Computed values

Compound	Symmetry	Case	Theory	Calculated direct gap Eg,dir [eV]
HfZr2S6	P-31m	sheet, 1 layer	rev-vdW-DF2	1.645